AM05 gives RhAsP (#14) (remark: doubtful: it includes the strain energy of another functional's geometry) a formation energy per atom of -0.62 eV atom⁻¹.

GAM predicts that CuPdBa2P2(11-20) (#187) (4.2 Å film) has a work function φ of 2.71 eV.

r²SCAN gives a substitutional magnesium atom (MgSn) in α-tin (#227) (1 in 32) (remark: doubtful) an electronic density of states near the Fermi level (within about 0.4 eV) of 0.253 states/eV per atom.

HISS predicts that YSr2SbO6(11-20) (#148) (5.9 Å film) has a calculated Eg^dir of 4.711 eV.

HISS gives a neutral vacant scandium site (VSc) (5-fold site) in CuFe2Sc5 (#69) (32-atom cell) an electronic density of states near the Fermi level (within about 0.4 eV) of 0.576 states/eV per atom, a DOS spin polarization near EF of -4.16 %, a net spin magnetic moment per cell of 9.038 μ_B and a highest spin moment of any atom of 2.877 μ_B.

r2SCAN+D3(BJ) predicts that a neutral Ga vacancy (site 3 of 8) in Ga8Se3S5 (P1) (32-atom cell) has a calculated largest eigenvalue gap in the neighborhood of the Fermi level of 1.454 eV and a calculated gap between the highest occupied and lowest unoccupied levels of 0.000 eV.

DFT-LDA gives a neutral sulfur-on-tellurium antisite (STe) (site 1 of 3) in Mo3WS2Te6 (#25) (24-atom cell) a calculated largest eigenvalue gap in the neighborhood of the Fermi level of 0.505 eV and a calculated gap between the highest occupied and lowest unoccupied levels of 0.505 eV.

MS2 predicts that spinel Ni2MnO4 has an electronic density of states near the Fermi level (within about 0.4 eV) of 0.408 states/eV per atom, a DOS spin polarization near EF of 100 % and a highest spin moment of any atom of 3.586 μ_B.